bare GaN(10-10), ordered monolayer of the amine C6H7N (R-NH2 → RNH2*, R = phenyl), 3.04 molecules per nm², 1 per cell | optB88-vdW on rev-vdW-DF2 geometries (remark: this kind of calculation missed its lab check; such changes were mostly too negative; protons moved, so the layer isn't quite the equation's product) | surface-dipole contribution to the work function change on coating (vacuum-level step, no band bending) -1.10 eV
adsorbate-free cubic-phase TaN(100) with structural distortion, B atom (bonded to 4 H and B; one of 2 alike) of intact adsorbed B2H6, at a coverage of 0.65/nm² | r2SCAN ΔSCF on r2SCAN+rVV10 geometries (remark: not checked against measurements; the thin slab distorts; the surface is metastable, as it has a lower form; the slab is probably too thin, so it may be 0.4 eV off; at best metastable, as a reacted form is lower) | B 1s binding energy shift with respect to B bound to 4 H and another B in gaseous B$_2$H$_6$ (adsorbate-free surface's work function added) -3.74 eV | initial-state contribution to the B 1s core-level shift relative to B bonded to 4 H and B in gas-phase B$_2$H$_6$ (work function of the adsorbate-free surface added) 0.66 eV | screening contribution to the B 1s binding energy shift with respect to B bound to 4 H and B in gaseous B$_2$H$_6$ (adsorbate-free surface work function added) -4.40 eV
MoI4 adsorbed on Si-terminated tetragonal MoSi2(112) precovered with 7.3 H per nm², 1.24 nm² cell | rev-vdW-DF2 (remark: the surface itself rearranges; the layer rearranges into a higher form than its reference, and a lower one may exist; it may split as it lands) | nearest surface Si distance from adsorbate Mo 2.39 Å | shortest Mo_ads–Mo_surf distance 3.27 Å | nearest surface Si distance from adsorbate I 2.64 Å | longest intra-adsorbate Mo-I bond length 2.94 Å
rhodium (100) surface, bare before adsorption, with 13.9 × 10¹⁴ Br atoms/cm² adsorbed, removal of one surface atom as Rh(g), 1.15 nm^2 surface supercell | r2SCAN+rVV10 (remark: not checked against measurements; a rebuilt layer, which a real surface needn't reach; an upper bound; its electronic state is in doubt; r2SCAN+rVV10's magnetism here may be an artefact) | minimum removal energy over the sites sampled, any ligands coming from the surface 6.09 eV
elementary step HCHO* → HCO* + H* on D0₂₃-type ZrAl$_3$(110) with Al termination | RPBE//rev-vdW-DF2 (remark: not checked against measurements) | ΔE$_{rxn}$ (species adsorbed separately) 0.65 eV
ferroelectric orthorhombic hafnium oxide, Y-Ta pair (Y$_{Hf}$–Ta$_{Hf}$), most favourable atomic arrangement for each defect charge | DD-r2SCAN (remark: the supercell may bias an open shell's anisotropy; not checked against measurements) | lowest principal elastic dipole moment at charge -1 and E$_F$ = E$_v$ (positive sign: defect expands the lattice) 4.9 eV | intermediate principal value of the elastic dipole tensor (positive = expansive) for charge state -1, Fermi level at the VBM 10.4 eV | highest elastic dipole principal value for the defect with charge -1, Fermi level at the top of the valence band (expansion positive) 12.4 eV
N diffusion along the (21-31) twin boundary in hcp Ru | RPBE (remark: the same calculation in r2SCAN missed its lab check) | interstitial N E$_m$ ∥ [$\bar{1}$2$\bar{1}$$\bar{3}$] 0.55 eV | migration barrier of the interstitial N (in the plane, perpendicular to [-12-1-3]) 1.20 eV
Si(100)-(2×1), with one H on each dimer atom, reaction Si-H* + Pt(acac)2 → Si-Pt(acac)* + Hacac (ligand exchange on a hydrogen-ended surface), 1.18 nm² cell | rev-vdW-DF2//r2SCAN+rVV10 (remark: not checked against measurements; a higher saddle may lie on the way; crowded by its periodic images) | energy barrier relative to the adsorbed reactants 1.09 eV | barrier height measured from the separated reactants 0.30 eV | reverse activation energy from an intermediate 1.46 eV | effective barrier with desorption included (largest climb from any state to a later one along the reaction path) 1.09 eV
α-alumina, La-for-Al substitution (La$_{Al}$), N↑ − N↓ equivalent to 1 μB at q = +1 and 0 μB at q = 0 | r2SCAN (remark: from an extrapolated curve; such values missed their lab check) | E(q = +1, R$_{eq}$ of q = 0) − E(q = +1, R$_{eq}$ of q = +1) 0.60 eV | Huang–Rhys factor S for relaxation in charge state +1 from the geometry of charge state 0 9.0
ordered Hf$_{0.5}$Zr$_{0.5}$O$_2$ in Pc, Cr-for-Hf substitution (Cr$_{Hf}$), N↑ − N↓ equivalent to 3 μB at q = -1 and 4 μB at q = -2 | DD-r2SCAN + one-dimensional multiphonon theory with HSE06 coupling (remark: from an extrapolated curve; such values missed their lab check badly, and real capture can be far faster) | σ$_n$(T = 300 K) for direct multiphonon capture of an electron at a defect of charge -1 4.8e-17 cm²
amorphous multicomponent oxide with In, Ga and Zn cations in a mole ratio of 1:2:1, Ga atom (bonded to 4 O at 1.80 to 1.85 Å), sample 5, generated by quenching, no defect introduced | r2SCAN (remark: such values missed their lab check; a learned potential made the glass; the sign means little, as η is near 1) | ⁷¹Ga NMR quadrupolar coupling parameter C_Q 6.5 MHz | EFG asymmetry parameter η 0.91
gaseous V(NHMe)4⁻, triplet, anion of: tetrakis(methylamido)vanadium | ωB97X-D3(BJ) | V Hirshfeld charge 0.35 e | Hirshfeld charge on each methylamido ligand -0.34 e | spin population (Hirshfeld) of the vanadium atom 1.80 | Hirshfeld spin population on each methylamido ligand 0.05
RuAl (ruthenium aluminide) in Pm$\bar{3}$m, Cu_Ru + O_i defect complex, CsCl structure type, 108-site supercell model, r = 3.72 Å, 1 common host neighbor, O next to 2 Al and 4 Ru | r2SCAN (remark: not checked against measurements; the interaction reaches far, so further shells and periodic images may matter) | pair binding energy (positive when binding is favorable) -0.151 eV
α-quartz silica in P3$_2$21, vacancy-Mg pair (V$_{O}$–Mg$_{Si}$), net magnetization 0 μB (q = +2), 1 μB (q = +1), metastable geometry for q = +1 | HISS (remark: it has rearranged away from the named sites; an unsure charge correction; this method missed its lab check) | (2+/+) CTL above the VBM 2.47 eV | (2+/+) CTL below the CBM 6.51 eV
bare Cu(111), intact adsorbed Co(CO)3(NO), coverage 1.14 per nm² | r2SCAN on r2SCAN+rVV10 geometries | surface work function in the presence of the adsorbate 5.26 eV
germanium-I, Bi–vacancy pair (E center) (V$_{Ge}$–Bi$_{Ge}$), at the measured lattice, charge -2, spin 1/2, about Cs symmetry, nucleus: Ge with 4 Ge at 2.46 to 2.52 Å, 2.52 Å from the atom with the most spin, mean of 2 alike | DD-PBE0 on HSE06 geometries (remark: probably depends on the cell's size; sensitive to the k-mesh; the isotropic part lacks core polarization) | isotropic ⁷³Ge hyperfine constant -13.9 MHz | uniaxial part (A∥ − A$_{iso}$)/2 of the Ge-73 hyperfine tensor -2.58 MHz